First-principles data

| Compound | Symmetry | Case | Functional | Remark | Result |
|---|---|---|---|---|---|
| wurtzite ZnO containing 33.3 at.% cadmium relative to total cations | - | unstressed, one Zn32Cd16O48 SQS, +P to −P along the lowest unconstrained path located, 48 f.u. switched | HSE06 on r²SCAN+rVV10 geometries | not checked against measurements | switching barrier 49.6 meV per formula unit |
| sapphire (Al2O3) | - | Mg incorporated on the Al sublattice neighboring an interstitial H atom, spin-1/2 center with charge +1 and roughly C1 symmetry | DD-PBE0 on HSE06 geometries | this charge is never the stable one | net spin on all the Al atoms -0.02 electrons; net spin on all the H atoms 0.00 electrons; net spin on all the Mg atoms 0.00 electrons; net spin on all the O atoms 1.02 electrons |
| reaction Ti(N(CH3)2)2(NH3)Cl2* → Ti(N(CH3)2)2Cl2* + NH3* on N/Ti-terminated TiN(100) | - | - | optB88-vdW//rev-vdW-DF2 | this method puts whole depositions too far uphill | reaction energy (each species adsorbed separately) 0.06 eV |
| MoH(CO)2* → MoH(CO)* + CO* on Mo(110) | - | - | RPBE//rev-vdW-DF2 | - | activation barrier from the adsorbed reactant 0.44 eV |
| Ruddlesden–Popper (RP) compound Sr2TiO4 | - | (001) film at +3% biaxial strain, space group Aea2, the ideal Ruddlesden-Popper cell's axes a ≤ b | PBEsol | not checked against measurements; functionals give different space groups; the cell is polar, so this may be a frozen ferroelectric's response | ionic polarization from formal charges 16.8 μC/cm² |
| gas-phase dissociation TaCl3(OiPr)⁻ → TaCl3 + OiPr⁻ | - | - | ωB97M-V//ωB97X-D3(BJ) | not checked against measurements; spin-contaminated; a ground state's spin is unsure | dissociation energy at 0 K 4.40 eV |
| rutile (TiO2) | - | Cu incorporated on the Ti sublattice, charge +2, spin 5/2, about C1 symmetry, nucleus: Ti with 6 O at 1.82 to 2.13 Å, 3.19 Å from the atom with the most spin | DD-PBE0 on HSE06 geometries | not checked against measurements; a lower, rearranged state exists | quadrupole coupling eQVzz/h of ⁴⁷Ti 18.7 MHz |
| interstitial O near the interface of SiO2 on Si(110) | - | 0.3 Å into the Si from interface 1, bonded to 3 Si at charge +2, bonded to 2 Si at charge 0 | HSE06 | one site in one model; one charge is only metastable; its depth differs with its charge; this method missed its lab check; includes rebonding | mass-weighted displacement ΔQ between the charge states (+2/0) 15.9 amu^½ Å |
| clean Ru(0001) surface | - | reaction TiCl4 → TiCl3* + Cl* at a full inhibitor layer of butanethiol (bound by BuSH → C4H9S* + ½ H2; 5.7 per nm²), less one molecule per cell,, simulation cell cross-section 1.57 nm² | optB88-vdW//r²SCAN+rVV10 | not checked against measurements; the inhibitors move aside, over an unknown barrier | reaction energy (from the separated reactants to the adsorbed products) -0.77 eV |
| bare Si(100), with buckled dimers (p(2×2)) | - | surface Si atom (bonded to H and 3 Si; 0.3 Å below the adsorbate-free surface's top heavy atom) beside reacted CF3COOH (split into C2F3O2 (on Si) and H (on Si)), coverage 0.85 per nm² | HSE06 ΔSCF on r²SCAN+rVV10 geometries | other products may be lower | core-level Si 2p3/2 binding energy (from the vacuum level of the adsorbate-free surface, calibrated to one measured line) 104.38 eV; core-level Si 2p3/2 binding-energy shift (relative to the substrate's own line) 0.08 eV |
| O absorbed interstitially just under the (110) surface of Ta | - | O areal density 1.6 nm⁻², energetically preferred site in the top 2.15 Å of the solid | rev-vdW-DF2 | this method missed its lab check on pure metals | absorption energy (O taken from gaseous H2O minus H2, negative if exothermic) -0.90 eV; energy relative to O on the surface 1.81 eV |
| CO/TaSi2(10-12) (Si-terminated) | - | - | detailed balance with unit sticking on optB88-vdW//rev-vdW-DF2 | the same calculation in rev-vdW-DF2 missed its lab check on binding energies | log10 of the desorption rate constant in s⁻¹ (200 °C) 1.7; log10 of the desorption rate constant in s⁻¹ (300 °C) 4.1; log10 of the desorption rate constant in s⁻¹ (400 °C) 5.7 |
| the gas-phase ion-pair formation e⁻ + SiHI2 → SiHI⁺ + I⁻ + e⁻ | - | - | PBE0-D3(BJ)//ωB97X-D3(BJ) | not checked against measurements | thermochemical threshold energy at 0 K 7.81 eV |
| vapor-phase conversion of RhCl(CO)2 into Rh(SiH3)2Cl(CO)2 via Si2H6 oxidative addition | - | - | ωB97X-D3(BJ) | - | activation entropy at 298 K and 1 bar (from separated reactants, singlet path) -172.9 J/(mol K); zero-point contribution to the activation enthalpy (from separated reactants, singlet path) 4.4 kJ/mol |
| Cu | Fm-3m | cleavage through a sheet of Hf on Cu sites in the (111) plane, 4.52 Hf per nm² or 1 per 4 primitive cells of the plane, neutral cell, cut between atomic planes 2.06 Å apart | PBEsol on rescaled r²SCAN geometries | not checked against measurements | relaxed work of separation (both faces together) 2.95 J/m² |
| hydroxylated rutile SnO2(110) (4.7 terminal OH nm⁻², 4.7 bridging OH nm⁻²) | - | reaction (O)2Sn(NMe2)2* + H2O → (O)2Sn(NMe2)(OH)* + HNMe2 (co-reactant's ligand exchange; following O-H* + Sn(NMe2)4 → O-Sn(NMe2)3* + HNMe2 and then O-H* + O-Sn(NMe2)3* → (O)2Sn(NMe2)2* + HNMe2; the grafted Sn is bonded to two O of the surface), periodic surface cell, 1.29 nm² | transition-state theory on r²SCAN+rVV10 | this method missed its lab check on barriers; a lower path may exist; sensitive to the slab's thickness; the products lie above the transition state; the starting fragment isn't quite the equation's | log10 of the rate constant of crossing the barrier in s⁻¹ (from the adsorbed state, 400 °C) 9.4 |
| reaction Rh(acac)3(g) + 3/2 SiH4(g) → Rh(s) + 3/2 SiH3OC(CH3)(CHC(CH3)(O))(g) + 3/2 Hacac(g) | - | Hacac: acetylacetone (enol), acac: acetylacetonate | RPBE//rev-vdW-DF2 | this method missed its lab check, putting depositions too far uphill | electronic reaction energy -1.17 eV; reaction free energy with each gas at 1 bar (200 °C) -1.84 eV; reaction free energy with each gas at 1 bar (300 °C) -1.99 eV; reaction free energy with each gas at 1 bar (400 °C) -2.14 eV |
| Y,Ce-codoped polar orthorhombic (Pca2_1) HfO2 with Y on 12.5% and Ce on 6.25% of the cation sites and compensating vacancies on 3.12% of the O sites | - | σ = 0, single SQS configuration, Hf26Y4Ce2O62 | r2SCAN | not checked against measurements; the polar phase is strongly distorted | Hill bulk modulus 207 GPa; Hill shear modulus 84 GPa |
| reaction cyclo[CCHCHCHCH]* → CHCHCHCHC* on Ru/Si-terminated CsCl-type RuSi(110) | - | - | rev-vdW-DF2 | - | C-C distance in the transition state (breaking bond) 2.08 Å; magnitude of the transition state's imaginary frequency (rigid slab) 387 cm-1; net Bader charge on the adsorbate in the transition state -1.12 e; zero-point correction to the forward barrier -0.07 eV |
| amorphous InGaZnO4 | - | In atom (bonded to 5 O and 1 H; to 6 O without the defect; 1.98 Å from the defect) at an O vacancy holding one H (charge -1; as H on metal; the missing O was bonded to 2 In, 1 Ga and 1 Zn; nearest metals In at 2.1 Å, Ga at 2.1 Å, Zn at 2.2 Å, In at 2.3 Å and Zn at 3.3 Å) | r2SCAN | such values missed their lab check, which had only other elements; a learned potential made the glass; it may ionize in a larger cell; metals trap two of the electrons, and in HSE06 such forms are almost never as stable as charge +1 | quadrupole coupling C_Q of ¹¹⁵In 140 MHz; field-gradient asymmetry η 0.53 |
| amorphous HfO2 with 6.7 OH per nm² | - | reaction O-H* + MoCl5 → O-MoCl4* + HCl at a full inhibitor layer of butylphosphonic acid (bound by BuPO3H2 + OH* → PC4H10O3* + H2O; 3.3 per nm²), less one molecule per cell,, 1.19 nm² cell | optB88-vdW//r²SCAN+rVV10 | not checked against measurements; a product has no bond to the surface, and might desorb; one patch of a glass that a learned potential made; the separated products may be too high | reaction energy (from the separated reactants to the separated products) -0.95 eV |
| hydroxylated hexagonal La2O3(0001), with 10.0 OH per nm² | - | reaction O-HfCl3* + H2O → O-HfCl2(OH)* + HCl (co-reactant's ligand exchange; following O-H* + HfCl4 → O-HfCl3* + HCl; the grafted Hf is bonded to one O and two OH of the surface), 1.20 nm² cell | transition-state theory on rev-vdW-DF2//r²SCAN+rVV10 | r2SCAN+rVV10 missed its lab check on barriers; a higher saddle may lie on the way; a lower path may exist; the barrier may be largely the molecule's release from another site | log10 of the rate constant of crossing the barrier in s⁻¹ (from the adsorbed state, 400 °C) 1.0 |
| an isolated pair of neutral Kr and Ag atoms | - | lowest electronic state found, head-on collision, by centre-of-mass energy | scalar-relativistic CCSD(T) | not checked against measurements | distance of closest approach (at 3000 eV) 0.4707 Å |
| Al3Sc | Pm-3m | L12 structure, in shear on (111) along [1-10], other stresses relaxed | RPBE | the same calculation in r2SCAN missed its lab check | ideal shear strength (first peak of the true stress) 6.82 GPa |